Computed values

W/o-Hf0.5Zr0.5O2/W stack in short circuit ((001)-oriented Pca2_1 film, (110)-oriented metal), 8 cation planes thick, ordered alloy, bcc W strained to fit the film, abrupt single-domain model, polarization counted from cubic fluorite, with Pt in place of the metal of the electrode's first plane at its top interface, polarized toward the top interface, planes counted from the interface that the polarization points away from / r2SCAN+rVV10 (remark: not checked against measurements; an electrode reconstructed) / out-of-plane polar cation–anion displacement δz in cation plane 2: 0.33 Å / out-of-plane polar cation–anion displacement δz in cation plane 3: 0.35 Å / out-of-plane polar cation–anion displacement δz in cation plane 4: 0.35 Å / out-of-plane polar cation–anion displacement δz in cation plane 5: 0.36 Å / out-of-plane polar cation–anion displacement δz in cation plane 6: 0.37 Å / out-of-plane polar cation–anion displacement δz in cation plane 7: 0.38 Å
short-circuited TiN(111)/ZrO2(001)/TiN(111) capacitor with a polar Pca2_1 film and Ti-terminated electrodes, 8 cation planes thick, rock-salt TiN strained to fit the film, abrupt single-domain model, polarization counted from cubic fluorite, with 1/2 N added for each outermost cation at its top interface, polarized toward the top interface, planes counted from the interface that the polarization points away from / r2SCAN+rVV10 (remark: not checked against measurements) / out-of-plane polar cation–anion displacement δz in cation plane 2: 0.24 Å / out-of-plane polar cation–anion displacement δz in cation plane 3: 0.26 Å / out-of-plane polar cation–anion displacement δz in cation plane 4: 0.26 Å / out-of-plane polar cation–anion displacement δz in cation plane 5: 0.26 Å / out-of-plane polar cation–anion displacement δz in cation plane 6: 0.26 Å / out-of-plane polar cation–anion displacement δz in cation plane 7: 0.18 Å